Formula	Case	Functional	Remark	ΔE$_{el}$(triplet → quintet) [eV]
gaseous MoF2(NH2)⁻	triplet, anion of: amidodifluoromolybdenum	PBE0-D3(BJ)//ωB97X-D3(BJ)	a ground state's spin is unsure	-0.01
gaseous RuCl2(NH2)⁺	triplet, cation of: amidodichlororuthenium	ωB97M-V//ωB97X-D3(BJ)	-	0.37